Formula & Symmetry & Case & Method & Result & experiment \\
\hline
SrAg4Zn & P-6m2 & +3% biaxial strain in the (0001) plane & r2SCAN meta-GGA & unit-cell parameter a 5.937 angstrom; cell length c 4.290 angstrom; crystallographic density D$_x$ 7.412 g/cc; avg. NN distance r$_{NN}$ 2.846 angstrom; shortest Zn–neighbor distance in the first coordination shell 2.718 angstrom; maximum distance from Zn to its first-shell neighbors 2.718 angstrom & - \\
Hg$_3$Zn$_5$S$_6$Se$_2$ & P3m1, #156 & - & r2SCAN meta-GGA & unit-cell parameter a 3.959 angstrom; cell length c 26.63 angstrom; crystallographic density D$_x$ 5.875 g/cc; avg. NN distance r$_{NN}$ 2.403 angstrom & - \\
EuCoGe$_3$ & I4mm, #107 & - & DFT (PBEsol) & unit-cell parameter a 4.242 angstrom; cell length c 9.765 angstrom; crystallographic density D$_x$ 8.105 g/cc; avg. NN distance r$_{NN}$ 2.435 angstrom & a = 4.345, c = 9.953 Å (BaNiSn3 type) \\
Ca3Y3As2PS3 & Cm & - & HSE06 hybrid DFT & unit-cell parameter a 7.047 angstrom; unit-cell parameter b 12.21 angstrom; cell length c 7.073 angstrom; crystallographic density D$_x$ 3.843 g/cc; avg. NN distance r$_{NN}$ 2.835 angstrom; β (conventional cell) 109.4 ° & - \\
CrIr$_3$ & P6$_3$/mmc, #194 & +0.75% [0001] uniaxial strain & DFT (PBEsol) & unit-cell parameter a 5.370 angstrom; cell length c 4.299 angstrom; crystallographic density D$_x$ 19.45 g/cc; avg. NN distance r$_{NN}$ 2.639 angstrom; shortest Cr–neighbor distance in the first coordination shell 2.639 angstrom; maximum distance from Cr to its first-shell neighbors 2.685 angstrom & - \\
Mg$_2$SnZnO$_4$ & P2/m, #10 & under 4 GPa & HSE06 hybrid DFT & unit-cell parameter a 5.432 angstrom; unit-cell parameter b 3.050 angstrom; cell length c 5.747 angstrom; crystallographic density D$_x$ 5.562 g/cc; avg. NN distance r$_{NN}$ 2.115 angstrom; shortest Zn–neighbor distance in the first coordination shell 2.133 angstrom & - \\
Cd$_2$Sn$_2$ZnSe$_5$ & R3m, #160 & - & r2SCAN meta-GGA & unit-cell parameter a 4.055 angstrom; cell length c 49.99 angstrom; crystallographic density D$_x$ 6.455 g/cc; avg. NN distance r$_{NN}$ 2.847 angstrom; shortest Se–neighbor distance in the first coordination shell 2.725 angstrom; maximum distance from Se to its first-shell neighbors 2.974 angstrom & - \\
HfCo$_8$ & I4/mmm, #139 & ferromagnetic & DFT (PBEsol) & unit-cell parameter a 7.555 angstrom; cell length c 3.562 angstrom; crystallographic density D$_x$ 10.62 g/cc; avg. NN distance r$_{NN}$ 2.370 angstrom & - \\